DFT results

optB88-vdW//r²SCAN+rVV10 gives the reaction MoCl5 → MoCl4* + Cl* at a full inhibitor layer of 1-hexyne (bound by BuCCH → C6H9* + ½ H2; 5.9 per nm²) on pristine Mo(110) (1.54 nm² cell) (remark: not checked against measurements; a structure isn't fully relaxed; the top may be a constrained point on the way into the layer) a transition-state level, with the zero of energy at the separated reactants of 2.63 eV.
optB88-vdW//r²SCAN+rVV10 gives the reaction HfCl4 → HfCl3* + Cl* at a full inhibitor layer of 1,2,4-triazole (bound by triazole → C2H3N3*; 2.7 per nm²) on pristine W(110) (1.48 nm² cell) (remark: not checked against measurements) a transition-state level, with the zero of energy at the separated reactants of -1.65 eV, an E$_{TS}$ − E$_{IS}$, with the adsorbed state as initial state (IS) of 0.07 eV, a shift of the transition-state energy by the inhibitor, inhibited less uninhibited surface, each at its best site of 0.80 eV and an energy change of reaction from isolated reactants to adsorbed products of -2.04 eV.
rev-vdW-DF2//r²SCAN+rVV10 gives the reaction O-H* + Ru(tmm)(CO)3 → O-Ru(CO)3(tmm·H)* (Ru(tmm)(CO)3 = tricarbonyl(trimethylenemethane)ruthenium) at a full inhibitor layer of 2,2,6,6-tetramethyl-3,5-heptanedione (enol) (bound by Hthd + OH* → C11H19O2* + H2O; 1.4 per nm²), less one molecule per cell, on amorphous SiO$_2$ with 4.1 OH per 100 Å² of surface (1.45 nm² cell) (remark: not checked against measurements; one patch of a glass that a learned potential made; the slab has a lower form) a transition-state level, with the zero of energy at the separated reactants of 0.36 eV, an E$_{TS}$ − E$_{IS}$, with the adsorbed state as initial state (IS) of 1.05 eV, a shift of the transition-state energy by the inhibitor, inhibited less uninhibited surface, each at its best site of 0.12 eV and an energy change of reaction from isolated reactants to adsorbed products of -0.79 eV.
optB88-vdW//r²SCAN+rVV10 gives the reaction Ru(EtCp)(dmpd) → C14H19Ru* + H* (by C-H scission; Ru(EtCp)(dmpd) = (2,4-dimethylpentadienyl)(ethylcyclopentadienyl)ruthenium) at a full inhibitor layer of bis(dimethylamino)dimethylsilane (bound by SiMe2(NMe2)2 → SiC6H17N2* + ½ H2; 1.9 per nm²), less one molecule per cell, on pristine Ru(0001) (1.57 nm² cell) (remark: not checked against measurements; an unconfirmed saddle) a transition-state level, with the zero of energy at the separated reactants of -0.60 eV, an E$_{TS}$ − E$_{IS}$, with the adsorbed state as initial state (IS) of 0.79 eV and a shift of the transition-state energy by the inhibitor, inhibited less uninhibited surface, each at its best site of 0.45 eV.
r²SCAN on r²SCAN+rVV10 geometries predicts that the reaction Si-O + HF → Si-F + H-O of one molecule with one Si-O bond in amorphous SiOC (9 at.% C, no H, modeled as Si$_{42}$C$_{10}$O$_{64}$) (mean over 3 typical bonds) (remark: barely checked against measurements; the glass is a bond-switching model; probably about 0.2 eV too low, to judge by coupled cluster on molecules; at some sites the attacked bond doesn't fully break; at some sites a higher saddle may lie on the way) has a ΔE‡ (relative to the separated gas molecule and glass) of 1.01 eV and an energy barrier relative to the most stable pre-reaction complex at the bond of 1.30 eV.
optB88-vdW//r²SCAN+rVV10 predicts that the reaction O-H* + HfCp(NMe2)3 → O-Hf(C5H5)(NMe2)2* + HNMe2 (HfCp(NMe2)3 = (cyclopentadienyl)tris(dimethylamido)hafnium) at a full inhibitor layer of methanesulfonic acid (bound by MeSO3H + OH* → CH3SO3* + H2O; 4.2 per nm²) on amorphous HfO$_2$ with 6.7 OH per 100 Å² of surface (1.19 nm² cell) (remark: not checked against measurements; a higher saddle may lie on the way; an unconfirmed saddle; one patch of a glass that a learned potential made) has a transition-state level, with the zero of energy at the separated reactants of 1.85 eV, an E$_{TS}$ − E$_{IS}$, with the adsorbed state as initial state (IS) of 2.84 eV and a shift of the transition-state energy by the inhibitor, inhibited less uninhibited surface, each at its best site of 3.58 eV.
r²SCAN+rVV10 predicts that the reaction Ru(tmm)(CO)3 → Ru(tmm)(CO)2* + CO* (Ru(tmm)(CO)3 = tricarbonyl(trimethylenemethane)ruthenium) at a full inhibitor layer of acetylacetone (enol) (bound by Hacac → C5H7O2* + ½ H2; 2.7 per nm²), less one molecule per cell, on bare Cu(111) (1.48 nm² cell) (remark: not checked against measurements; an unconfirmed saddle; the inhibitors move aside, over an unknown barrier) has a transition-state level, with the zero of energy at the separated reactants of -0.61 eV, an E$_{TS}$ − E$_{IS}$, with the adsorbed state as initial state (IS) of 0.47 eV and a shift of the transition-state energy by the inhibitor, inhibited less uninhibited surface, each at its best site of 0.15 eV.
r²SCAN+rVV10 gives the reaction MoOF4 → MoOF3* + F* at a full inhibitor layer of aniline (bound by aniline + OH* → C6H6N* + H2O; 4.5 per nm²) on amorphous Al$_2$O$_3$ with 7.2 OH per 100 Å² of surface (1.11 nm² cell) (remark: not checked against measurements; from a constrained structure, not a true saddle; one patch of a glass that a learned potential made; the slab has a lower form; the top may be a constrained point on the way into the layer) a transition-state level, with the zero of energy at the separated reactants of 0.57 eV and a shift of the transition-state energy by the inhibitor, inhibited less uninhibited surface, each at its best site of 1.26 eV.
PBE0-D3(BJ) on r²SCAN+rVV10 geometries predicts that the reaction Si-O + HF → Si-F + H-O of one molecule with one Si-O bond in vitreous Hf$_2$Si$_2$O$_5$N$_2$ (at one 1.59 Å bond picked as typical, with the attacked Si bonded to 2 O and 2 N, and the leaving O to 1 Si and 1 Hf at an angle of 171° to the bond) (remark: barely checked against measurements; a learned potential made the glass; other bonds change too; probably about 0.2 eV too low, to judge by coupled cluster on molecules; the search is unsure in glasses with a metal; the attacked bond doesn't fully break) has a ΔE‡ (relative to the separated gas molecule and glass) of 0.65 eV.
RPBE//r²SCAN+rVV10 predicts that the etch step (*N)2SiF2 + HF(g) → (*N)SiF3 + *NH (HF breaking the Si-N back bond; once the site has reacted with 1 HF; the site also has a dative bond to *NH2) on (0001) face of beta-Si$_3$N$_4$ bearing 6.0 fluorine atoms and 6.0 NH groups per square nanometer (1.50 nm² cell) (remark: r2SCAN+rVV10 missed its lab check on barriers) has a transition-state energy minus the sum of the isolated reactant energies of 1.25 eV.
optB88-vdW//r²SCAN+rVV10 predicts that the reaction Ru(C6H6)(chd) → C12H13Ru* + H* (by C-H scission; Ru(C6H6)(chd) = (benzene)(1,3-cyclohexadiene)ruthenium) on pristine Pt(111) (1.07 nm² cell) (remark: r2SCAN+rVV10 missed its lab check on barriers; its electronic state is in doubt; the saddle may be that of another motion) has a transition-state level, with the zero of energy at the separated reactants of -0.95 eV.
rev-vdW-DF2 on r²SCAN+rVV10 geometries gives the reaction Si-CH3 + HCl → Si-Cl + CH4 of one molecule with one Si-CH3 bond in organosilicate glass (SiCOH) with two methyl groups to three Si (modelled as Si27C18O45H54) (at one 1.85 Å bond picked as typical, with the attacked Si bonded to 3 O and 1 C, and the leaving C to 3 H and 1 Si at angles of 108°, 112° and 113° to the bond) (remark: barely checked against measurements; the glass is a bond-switching model; probably about 0.2 eV too low, to judge by coupled cluster on molecules) a ΔE‡ (relative to the separated gas molecule and glass) of 1.67 eV and an energy barrier relative to the most stable pre-reaction complex at the bond of 2.03 eV.
rev-vdW-DF2 on r²SCAN+rVV10 geometries predicts that the reaction Si-N + H2 → Si-H + H-N of one molecule with one Si-N bond in a-SiCN:H with 39 at.% H (modeled as Si$_{36}$N$_{22}$C$_{28}$H$_{54}$) (at one 1.73 Å bond picked as typical, with the attacked Si bonded to 2 N and 2 C, and the leaving N to 1 H and 2 Si at angles of 121° and 123° to the bond) (remark: barely checked against measurements; the glass is a bond-switching model; probably about 0.2 eV too low, to judge by coupled cluster on molecules) has a ΔE‡ (relative to the separated gas molecule and glass) of 2.17 eV and an energy barrier relative to the most stable pre-reaction complex at the bond of 2.20 eV.
rev-vdW-DF2//r²SCAN+rVV10 gives the reaction O-H* + Ru(EtCp)2 → O-Ru(EtCp)* + EtCpH (Ru(EtCp)2 = bis(ethylcyclopentadienyl)ruthenium) at a full inhibitor layer of trimethoxy(propyl)silane (bound by Si(nPr)(OMe)3 + H* → SiC5H13O2* + CH4O; 1.6 per nm²) on amorphous Ta$_2$O$_5$ with 4.7 OH per 100 Å² of surface (1.27 nm² cell) (remark: not checked against measurements; an unconfirmed saddle; one patch of a glass that a learned potential made; the slab has a lower form) a transition-state level, with the zero of energy at the separated reactants of 0.96 eV, an E$_{TS}$ − E$_{IS}$, with the adsorbed state as initial state (IS) of 1.81 eV and a shift of the transition-state energy by the inhibitor, inhibited less uninhibited surface, each at its best site of 0.69 eV.
r²SCAN+rVV10 predicts that the reaction C=C + HF → C(F)-CH of one molecule with one C=C bond in hydrogenated a-C containing 36 atom % H (C$_{96}$H$_{54}$ supercell) (at one 1.35 Å bond picked for a low transition state, with the attacked C bonded to 3 C, and the double bond's other C to 3 C at angles of 109° and 115° to the bond) (remark: barely checked against measurements; the glass is a bond-switching model; probably about 0.2 eV too low, to judge by coupled cluster on molecules) has a ΔE‡ (relative to the separated gas molecule and glass) of 0.60 eV and an energy barrier relative to the most stable pre-reaction complex at the bond of 1.04 eV.
r²SCAN+rVV10 gives the reaction MoCl5 → MoCl4* + Cl* at a full inhibitor layer of 1-hexyne (bound by BuCCH → C6H9* + ½ H2; 5.6 per nm²) on clean (100) surface of TiN (1.78 nm² cell) (remark: not checked against measurements; the inhibitors move aside, over an unknown barrier; the top may be a constrained point on the way into the layer) a transition-state level, with the zero of energy at the separated reactants of -0.43 eV and a shift of the transition-state energy by the inhibitor, inhibited less uninhibited surface, each at its best site of 5.20 eV.
r²SCAN on r²SCAN+rVV10 geometries gives the reaction Si-C + NH3 → Si-NH2 + H-C of one molecule with one Si-C bond in a-SiCN:H with 21 at.% H (modeled as Si$_{46}$N$_{32}$C$_{26}$H$_{28}$) (at one 1.96 Å bond picked for a low transition state, with the attacked Si bonded to 1 H and 3 C, and the leaving C to 4 Si at angles of 87°, 99° and 117° to the bond) (remark: barely checked against measurements; the glass is a bond-switching model; other bonds change too; this glass's gap and easiest reactions may be those of defects; probably about 0.2 eV too low, to judge by coupled cluster on molecules; the highest of 2 saddles) a ΔE‡ (relative to the separated gas molecule and glass) of 0.55 eV and an energy barrier relative to the most stable pre-reaction complex at the bond of 0.62 eV.
r²SCAN+rVV10 predicts that the reaction Mo(C6H6)2 → Mo(C6H6)* + C6H6 on AlN(0001), with NH2 on three in four of the top Al atoms and NH3 on the rest (1.00 nm² cell) (remark: this method missed its lab check on barriers; a lower path may exist; a structure isn't fully relaxed; from a constrained structure, not a true saddle; the polar slab has an unscreened field) has a transition-state level, with the zero of energy at the separated reactants of 1.65 eV.
optB88-vdW//r²SCAN+rVV10 gives the reaction O-H* + MoO2Cl2 → O-MoO2Cl* + HCl at a full inhibitor layer of aniline (bound by aniline + OH* → C6H6N* + H2O; 2.7 per nm²), less one molecule per cell, on Mo native oxide, modeled as a-MoO$_3$ with 4.1 OH/nm² (1.46 nm² cell) (remark: not checked against measurements; from a constrained structure, not a true saddle; one patch of a glass that a learned potential made) a transition-state level, with the zero of energy at the separated reactants of -0.20 eV and a shift of the transition-state energy by the inhibitor, inhibited less uninhibited surface, each at its best site of -0.20 eV.
r²SCAN on r²SCAN+rVV10 geometries predicts that the reaction Ta-N + H2O → Ta-OH + H-N of one molecule with one Ta-N bond in vitreous Ta$_3$N$_5$ (at one 1.93 Å bond picked for a low transition state and for a low product, with the attacked Ta bonded to 6 N, and the leaving N to 2 Ta at an angle of 145° to the bond) (remark: barely checked against measurements; a learned potential made the glass; other bonds change too; probably about 0.2 eV too low, to judge by coupled cluster on molecules; the search is unsure in glasses with a metal; the attacked bond doesn't fully break) has a ΔE‡ (relative to the separated gas molecule and glass) of -0.14 eV.
r²SCAN+rVV10 predicts that the reaction Mg-O + H2O → Mg-OH + H-O of one molecule with one Mg-O bond in vitreous MgAl$_2$O$_4$ (at one 2.08 Å bond picked as typical, with the attacked Mg bonded to 5 O, and the leaving O to 1 Al and 3 Mg at angles of 89°, 109° and 128° to the bond) (remark: barely checked against measurements; a learned potential made the glass; other bonds change too; probably about 0.2 eV too low, to judge by coupled cluster on molecules; the search is unsure in glasses with a metal) has a ΔE‡ (relative to the separated gas molecule and glass) of 1.20 eV.
r²SCAN+rVV10 gives the reaction Si-O + HCl → Si-Cl + H-O of one molecule with one Si-O bond in FSG (SiOF) with 7 at.% F (modeled as Si$_{36}$F$_8$O$_{68}$) (at one 1.62 Å bond picked for a low product, with the attacked Si bonded to 1 F and 3 O, and the leaving O to 2 Si at an angle of 135° to the bond) (remark: barely checked against measurements; the glass is a bond-switching model; probably about 0.2 eV too low, to judge by coupled cluster on molecules) a ΔE‡ (relative to the separated gas molecule and glass) of 1.14 eV and an energy barrier relative to the most stable pre-reaction complex at the bond of 1.54 eV.
optB88-vdW//r²SCAN+rVV10 predicts that the reaction Hf(NMe2)4 → C8H23HfN4* + H* (by C-H scission; Hf(NMe2)4 = tetrakis(dimethylamido)hafnium) at a full inhibitor layer of acetic acid (bound by AcOH → C2H3O2* + H*; 3.2 per nm²), less one molecule per cell, on clean (001) surface of C54-TiSi$_2$ (1.57 nm² cell) (remark: not checked against measurements; the slab has a lower form) has a transition-state level, with the zero of energy at the separated reactants of -0.61 eV, an E$_{TS}$ − E$_{IS}$, with the adsorbed state as initial state (IS) of 1.19 eV, a shift of the transition-state energy by the inhibitor, inhibited less uninhibited surface, each at its best site of 1.70 eV and an energy change of reaction from isolated reactants to adsorbed products of -0.81 eV.
rev-vdW-DF2//r²SCAN+rVV10 gives the reaction O-H* + HfCl4 → O-HfCl3* + HCl at a full inhibitor layer of aniline (bound by aniline + OH* → C6H6N* + H2O; 3.6 per nm²) on native cobalt oxide, modelled as wurtzite CoO(0001) with 5.7 bridging OH/nm² (1.40 nm² cell) (remark: not checked against measurements; a higher saddle may lie on the way; from a constrained structure, not a true saddle; this method nearly closes the oxide's gap) a transition-state level, with the zero of energy at the separated reactants of -1.35 eV, an E$_{TS}$ − E$_{IS}$, with the adsorbed state as initial state (IS) of 0.96 eV and a shift of the transition-state energy by the inhibitor, inhibited less uninhibited surface, each at its best site of 0.71 eV.
optB88-vdW//r²SCAN+rVV10 gives the reaction SiH2Cl2 → SiH2Cl* + Cl* on adsorbate-free Si$_{0.5}$Ge$_{0.5}$(100) with p(2×2) dimer buckling (1.22 nm² cell) (remark: r2SCAN+rVV10 missed its lab check on barriers; a lower path may exist; one random arrangement of the alloy) a transition-state level, with the zero of energy at the separated reactants of -0.27 eV.